DFT results

| crystal | symmetry | case | method | remark | γ_surf [J/m2] |
|---|---|---|---|---|---|
| (0 1 0)-oriented orthorhombic Hf2ZrIn3 surface | Cmmm | thickness t = 19.7 Å | SOGGA | doubtful: it includes the strain energy of another functional's geometry | 1.60 |
| (1 1 1)-oriented cubic Ba2OsH6 surface | Fm-3m | thickness t = 13.8 Å | HSE06 | - | 0.40 |
| (1 0 0)-oriented orthorhombic ordered Sc0.2In0.6Al0.2N surface | Imm2 | thickness t = 6.9 Å | LDA | doubtful: it includes the strain energy of another functional's geometry | 1.65 |
| (1 1 0)-oriented monoclinic La3AgO6 surface | P2/m | thickness t = 9.5 Å | HSEsol | doubtful: it includes the strain energy of another functional's geometry | 0.75 |
| (1 1 0)-oriented monoclinic Ta2SnO6 surface | C2/m | thickness t = 7.1 Å | HISS+SOC | doubtful: it includes the strain energy of another functional's geometry | 0.52 |
| PbSnSTe | P21/m | (010) surface, 4.3 Å film | HSE06 | - | 0.12 |
| (0 1 0)-oriented monoclinic Mg2PdAu6 surface | C2/m | thickness t = 7.9 Å | EAM (force field) | - | 0.93 |
| (1 1 0)-oriented tetragonal ordered FeGe0.5Si0.5 surface | P4/mmm | thickness t = 3.9 Å | PBEsol | - | 1.66 |
| (1 0 0)-oriented tetragonal Ta4N5 surface | I4/m | thickness t = 13.6 Å | r²SCAN+SOC | doubtful: it includes the strain energy of another functional's geometry | 2.29 |
| (10-10)-oriented hexagonal ScZnIn surface | P-62m | thickness t = 13.1 Å | PBEsol | - | 1.25 |
| (1 0 0)-oriented orthorhombic TaRh surface | Pmma | thickness t = 6.8 Å | SevenNet-0 (machine-learned potential) | - | 1.87 |
| (1 0 0)-oriented tetragonal ZrPd2Al5 surface | I4/mmm | thickness t = 4.1 Å | r²SCAN+D3(BJ)-ATM | - | 1.90 |
| La5RuSn2 | Pbam | (010) surface, 18.7 Å film | vdW-DF3-opt2 | doubtful: it includes the strain energy of another functional's geometry | 0.96 |
| PdNiCuIn2 | P3m1 | (11-20) surface, 4.3 Å film | r2SCAN | - | 1.06 |
| (11-20)-oriented trigonal ordered CdS0.5Se0.5 surface | P3m1 | thickness t = 8.4 Å | r2SCAN | - | 0.35 |
| FrLiMgTe2 | I-4m2 | (100) surface, 6.9 Å film | r2SCAN | - | 0.46 |
| (0 1 0)-oriented monoclinic BaSbAs surface | P21/m | thickness t = 10.7 Å | HISS | doubtful: it includes the strain energy of another functional's geometry | 0.51 |
| (0 0 1)-oriented orthorhombic Mg2YPd surface | Cmcm | thickness t = 8.2 Å | PBEsol | - | 1.04 |
| (1 0 0)-oriented tetragonal Cs2CdGeTe4 surface | I-42m | thickness t = 18.0 Å | HSE06 | - | 0.15 |
| (10-10)-oriented hexagonal Pd6InBi2 surface | P-62m | thickness t = 19.5 Å | PBEsol | - | 1.09 |
| Fe2NiAs | I4/mmm | (100) surface, 7.0 Å film | PBEsol | - | 1.90 |
| (10-10)-oriented hexagonal Pd6Cu2Ge surface | P-62m | thickness t = 12.5 Å | HSE06 | doubtful: it includes the strain energy of another functional's geometry | 1.25 |
| (0 1 0)-oriented monoclinic In5N2As2Sb surface | Cm | thickness t = 6.0 Å | PET-MAD-S 1.6 (machine-learned potential) | - | 0.60 |
| (11-20)-oriented rhombohedral KO3Br surface | R3m | thickness t = 11.9 Å | PET-MAD-S 1.6+D3(BJ) (machine-learned potential) | - | 0.28 |